Simulation summary

We ran ωB97X-D3(BJ) on gaseous MoCl4F and found that its permanent electric dipole moment (μ) is 0.47 D. We ran ωB97M-V without VV10//ωB97X-D3(BJ) on gaseous RuOCl3 (name: trichlorooxoruthenium) and found that its magnitude of the dipole moment is 1.05 D. We ran rev-vdW-DF2 on gaseous SnC2H6S, the monomer of Sn3(Me)6S3 (from the crystal with space group P21/c, 8 formula units per primitive cell) and found that its net dipole moment is 4.85 D. We ran ωB97M-V without VV10//ωB97X-D3(BJ) on gaseous MoCl2(PMe3) (name: dichloro(trimethylphosphine)molybdenum) and found that its magnitude of the dipole moment is 5.57 D. We ran ωB97M-V without VV10//ωB97X-D3(BJ) on gaseous CrO2H2 (name: dihydridodioxochromium) and found that its magnitude of the dipole moment is 2.08 D. We ran scalar-relativistic r2SCAN on the Ar–Co pair (neutral atoms, isolated) (lowest electronic state found, positive when Co carries the partial positive charge) and found that its dipole moment at a separation of 0.5 Å is -2.67 D, its dipole moment at a separation of 0.6 Å is 0.08 D, its dipole moment at a separation of 0.7 Å is -0.35 D, its dipole moment at a separation of 0.8 Å is 0.07 D, its dipole moment at a separation of 0.9 Å is 1.35 D and its dipole moment at a separation of 1 Å is 1.47 D. We ran rev-vdW-DF2 on gaseous Ga(hmds)(C7H13N)H2 (C7H13N has SMILES C1CN2CCC1CC2) (from the crystal with space group P21/c, 4 formula units per primitive cell) and found that its net dipole moment is 5.66 D and its average Ga-N bond distance is 2.036 Å. When an isolated pair of neutral Sb and Au atoms (lowest electronic state found, positive if the Au end is positive) is calculated with scalar-relativistic r2SCAN, the dipole moment at a separation of 1.5 Å is 0.17 D, the dipole moment at a separation of 1.6 Å is 0.48 D, the dipole moment at a separation of 1.8 Å is 0.81 D, the dipole moment at a separation of 2 Å is 0.88 D, the dipole moment at a separation of 2.2 Å is 0.73 D and the dipole moment at a separation of 2.4 Å is 0.44 D. We ran scalar-relativistic r2SCAN on the Mo–Rh pair (neutral atoms, isolated) (lowest electronic state found, positive when Rh carries the partial positive charge) and found that its dipole moment at a separation of 0.3 Å is 0.57 D, its dipole moment at a separation of 0.35 Å is -3.77 D, its dipole moment at a separation of 0.4 Å is -0.35 D, its dipole moment at a separation of 0.45 Å is -1.42 D, its dipole moment at a separation of 0.5 Å is -1.90 D and its dipole moment at a separation of 0.6 Å is -2.86 D. When gaseous TiEtCl3 is calculated with PBE0-D3(BJ), the magnitude of the dipole moment is 2.09 D, the E_HOMO is -8.25 eV, the calculated ε_LUMO − ε_HOMO is 5.29 eV, the zero-point vibrational correction is 178.3 kJ mol⁻¹, the standard molar entropy at 298 K is 412 J/(mol K) and the harmonic ν̃ of the most intense IR band is 501 cm^-1. When gaseous Al2(C4H10NO)2(Me)4 (C4H10NO has SMILES CNCCC[O-]) (from the crystal with space group P21/c, 2 formula units per primitive cell) is calculated with rev-vdW-DF2, the net dipole moment is 0.00 D, the harmonic wavenumber of the lowest-frequency vibrational mode is 27 cm^-1, the average Al-O bond distance is 1.916 Å, the average Al-C bond distance is 2.002 Å and the average Al-N bond distance is 2.232 Å. When gaseous RhCp(SMe2) (name: (cyclopentadienyl)(dimethyl sulfide)rhodium) is calculated with ωB97M-V without VV10//ωB97X-D3(BJ) (remark: a ground state's spin is unsure), the magnitude of the dipole moment is 3.57 D.